TiTaNbMo<sub>6</sub> in Fmm2, orthorhombic, Hf-for-Nb substitution (HfNb), 1 in 4 by DFT (PBEsol) => substitution energy E<sub>sub</sub> 0.5 eV
1T-TiS2 in P-3m1, Pd substituting for Ti, 1 in 9 by DFT (PBEsol) (remark: doubtful: it includes the strain energy of another functional's geometry) => substitution energy E<sub>sub</sub> 3.8 eV